First-principles data

We ran r²SCAN-L on TiHf2PtSe8 [P2/m] (remark: doubtful: it includes the strain energy of another functional's geometry) and found that its formation energy referenced to the P2/m phases of TiPt3Se8 and TiHf3Se8 is 25.94 meV/atom.